{"formula": "α-cristobalite SiO2(101) with 4.9 single silanols per nm²", "case": "reaction O-H* + SnCl4 → O-SnCl3* + HCl (first ligand exchange), 1.63 nm² cell", "xc": "RPBE//r²SCAN+rVV10", "remark": "r2SCAN+rVV10 missed its lab check on barriers", "E(TS) − E(adsorbed reactants) [eV]": 1.07, "ETS relative to the separated reactants [eV]": 1.29, "transition-state energy relative to the adsorbed products [eV]": 0.50, "overall barrier height including desorption, max(Ej − Ei) over all states i and later states j [eV]": 1.29}